First-principles data

r²SCAN ΔSCF on r²SCAN+rVV10 geometries run on NiSi(010) (clean surface, Pnma indexing, b = shortest axis), surface Ni atom (bonded to H and 4 Si, and to Al of the adsorbate; 0.2 Å above the adsorbate-free surface's top heavy atom) beside intact adsorbed AlH3(NMe3), adsorbed at an areal density of 0.89/nm² (remark: its lab check passed, but had no case like this; the thin slab distorts; the surface is metastable, as it has a lower form; its calibration, in a metal, may not carry over; at best metastable, as a reacted form is lower) finished: binding energy of the Ni 2p3/2 photoemission line (zero at the Fermi level, calibrated using one measured line) = 853.45 eV